DFT results

tetragonal WSc2 (space group I4/mmm), on the lattice of U2W / HSE03 / density of states within about 0.2 eV of the Fermi level 1.064 states/eV per atom / mean Fermi velocity 2.965 10⁵ m/s
Ag2HfTeO6 (space group Fm-3m) / WC / computed smallest direct gap 1.882 eV
Fe5CoPd2Ni2 (space group P4/mmm), +2% biaxial strain in the (001) plane, other dimensions held / PET-OMat-S (machine-learned potential) / energy relative to the unstrained cell 9.073 meV/atom / mean in-plane stress, positive in tension 5.926 GPa
rhombohedral CsICl6 (space group R-3), -4.5% biaxial strain in the (0001) plane / PBEsol (remark: doubtful: two programs disagree under PBEsol) / hole mass (harmonic mean over directions) 1.972 m_e / energy relative to the unstrained cell 13.58 meV/atom
trigonal Mo3Si5C8 (space group P3m1) / MACE-MPA-0 (machine-learned potential) / elastic constant C44 75.92 GPa / Poisson's ratio (Hill average) 0.268 / longitudinal speed of sound in a polycrystal 7.909 km/s / transverse speed of sound in a polycrystal 4.454 km/s / elastic Debye temperature 656.6 K
trigonal Zn3Cd3S2Te4 (space group P3m1) / PET-OMat-S (machine-learned potential) / bulk modulus 42 GPa
orthorhombic Sb2S2Se (space group Pnnm) / PBEsol / volume 26.3 Å³/atom
CsBe4As3 (space group P4/mmm) / PBEsol / formation energy -0.25 eV/atom
Zr3Ru3Ge2Si (space group P-62m) / HSE06 / formation energy -1.04 eV/atom
monoclinic Mo3Nb2Se10 (space group Cm) / GFN1-xTB (tight binding) (remark: doubtful: it relaxed to a cell whose proportions differ from the given one's by over 8%) / volume 18.7 Å³/atom
rhombohedral CrLi3O3H3 (space group R3) / PBEsol / volume 8.9 Å³/atom
monoclinic Ni3S (space group C2/m) / TPSS / density of states within about 0.2 eV of the Fermi level 0.961 states/eV per atom
Fe5Co2Pt2Ni (space group P4mm), -2.4% biaxial strain in the (100) plane / PBEsol / lattice constant c 16.19 Å / density 12.03 g/cm³ / mean distance to the nearest neighbour 2.470 Å / shortest distance from Ni to its first shell of neighbours 2.421 Å / longest distance from Ni to its first shell of neighbours 2.753 Å / strain normal to the (100) plane 2.643 %
monoclinic AlPt6Y2 (space group C2/m), -1.5% biaxial strain in the (001) plane / r2SCAN / volume 17.7 Å³/atom
C9H6CrO3 (space group P21/m) / LDA (remark: doubtful) / hole mass (harmonic mean over directions) 8.387 m_e
Cd2Zn4SeTe5 (space group P3m1) / PBEsol / volume 28.8 Å³/atom
tetragonal WMgO4 (space group I41/a) / r2SCAN (remark: doubtful: the cell is unstable against strain in DFT) / elastic constant C11 161.8 GPa / elastic constant C12 113.8 GPa / elastic constant C13 81.74 GPa / elastic constant C33 122.2 GPa / elastic constant C44 5.85 GPa
rhombohedral Sn2TiS3Se3 (space group R3) / HSE06+D3 / computed smallest direct gap 1.277 eV
monoclinic Ta2BaO6 (space group C2/m) / vdW-DF-C09 (remark: doubtful) / hole mass (harmonic mean over directions) 1.201 m_e
rhombohedral HgCdSe2 (space group R3m) / WC / volume 29.2 Å³/atom
orthorhombic Al5Os6Mn (space group Cmmm) / AM05 (remark: doubtful: it includes the strain energy of another functional's geometry) / formation energy -0.29 eV/atom
trigonal Al2CuNi3 (space group P3m1), +1.2% biaxial strain in the (11-20) plane / r2SCAN / strain normal to the (11-20) plane -0.947 %
Sc5Pt4Ga (space group P4/mmm) / r2SCAN / formation energy -1.19 eV/atom
tetragonal GaIn4Sb4As (space group I-4m2) / r2SCAN / bulk modulus 48 GPa